DFT results

At the PBE level, O6 Re1 W1 (space group P4/mmm) (-2.4% biaxial strain in the (001) plane) shows an average volume per atom of 13.1 A^3/atom. At the PBE level, Al1 As3 Ga1 In1 (space group P3m1) (remark: doubtful: the gap is so narrow that the bands may be crossed or inverted) shows a calculated minimum direct band gap of 0.040 eV.